Simulation summary

[r2SCAN+rVV10 + transition-state theory with a kT/h prefactor] intact Hf–O bond near the amorphous HfO2/amorphous In3GaZn2O8 interface, 0.8 Å into the amorphous HfO2 from interface 1, total charge 0, reaction: Hf-O + H2 → Hf-H + H-O (remark: one path at one site in one model; not checked against measurements): log10 kf (kf in s⁻¹, ZPE-corrected) at 125 °C = 6.9, log10 kf (kf in s⁻¹, ZPE-corrected) at 400 °C = 9.6, log10 of the ZPE-corrected reverse rate constant in s⁻¹ at 125 °C = 8.8, log10 of the ZPE-corrected reverse rate constant in s⁻¹ at 400 °C = 10.7